{"formula": "ordered PtSi0.75Ge0.25", "sg": "R3m, rhombohedral", "xc": "DFT (LDA)", "average volume per atom [Å³ per atom]": 14.9}